With r2SCAN+U shifted to the HSE06 gap, we obtain for Co3F8·2H2O [P-1] a computed onset above band gap of 0.09 eV, an onset of direct absorption at 10 per μm of 3.06 eV, a direct absorption at 589 nm of 1.7 per μm and an efficiency of an ideal solar cell 0.5 μm thick by direct absorption of 17.6 %.